DFT results

Crystal, Symmetry, Case, experiment, Functional, Theoretical band-gap energy [eV]
CuBiBr2I2, P2/m, -, -, r2SCAN+rVV10, 0.52
SnSb2Te4, -, "sheet, uniaxially strained in-plane by +6%, normal to a shortest lattice vector, remaining dimensions unchanged", -, PBE0@PBE, 0.95
Al3GaSe6, #146, -, -, PBE0, 1.90
SiGe3O8, #71, biaxially strained by +3% in the (001) plane, -, PBE+D3(BJ), 1.01
Ga2AlB3N6, #38, P = 1.5 GPa, -, optB88-vdW, 2.31
Sn2SSe, -, sheet, -, rev-vdW-DF2, 1.13
Hf3Si3N8, P-6, on the lattice of Ge3Si3N8, -, HSEsol, 2.16
Al2PAs, #156, -, -, GW (G₀W₀@LDA), 2.21
fluorite-type silica, -, -, SiO2 (amorphous): band gap = 8.9 eV (approximate), PBE+D3(BJ), 1.98
GeSiO4, #65, -, -, r2SCAN0, 6.42
Ga2SeS, #187, biaxially strained by -0.5% in the (0001) plane, -, HSE06@PBE, 1.96
Ba3TiO5, #140, P = 16 GPa, -, DFT-PBE, 2.54
TiWRu2, P4/mmm, -, -, rSCAN, 0.00
Nb2W2S3Se5, P3m1, -, -, WC, 0.00
K2Sn2H5Br, #123, P = 1 GPa, -, WC, 0.00
B3 beryllium selenide, -, [111] axis strained uniaxially by -2.4%, unstrained BeSe (F-43m): band gap = 4.2 eV, GW (G₀W₀@LDA), 3.35